Computed values

compound; symmetry; system; functional; remark; electron band mass [m₀]; expt.
tetragonal O4 Sn3 Zn1; P4mm; -; rev-vdW-DF2; -; 0.57; -
monoclinic Bi1 K1 O6 Ti2; C2/m; fixed KBiZr2O6 cell; r²SCAN+D3(BJ); doubtful; 1.83; -
monoclinic ordered Ga0.25Al0.75As0.25Sb0.75; Cm; (100) in-plane biaxial strain of +1%; DFT (PBEsol); -; 0.05; -
rhombohedral As2 Cu3 K3; R-3m; (0001) in-plane biaxial strain of -3%; r2SCAN meta-GGA; -; 0.31; -
zinc-blende CdTe; F-43m; -; DFT (PBEsol); -; 0.05; electron mass 0.11 m_e (density-of-states)
monoclinic Ge1 N4 Si2; P2_1/m; -; DFT-LDA; doubtful; 0.50; -
orthorhombic S1 Se1 Te4 Zn6; C222; -; PBE+D3(BJ); -; 0.10; -
monoclinic Al2 As1 B1 N4; Pm; (001) in-plane biaxial strain of +1.5%; DFT (PBE); -; 0.95; -
cubic potassium hexabromoselenate (K2SeBr6); Fm-3m; +2% axial strain in the [110] direction; r²SCAN+D3(BJ); doubtful; 0.29; -
orthorhombic Ca1 O2 Se1 Ti1; Pmm2; -; DFT-LDA; -; 0.44; -
Hg1 Se2 Sn1; -; two-dimensional structure; DFT-LDA; -; 0.31; -
trigonal ordered AlTe0.25Se0.25S0.5; P3m1; -; r²SCAN+D3(BJ); -; 0.71; -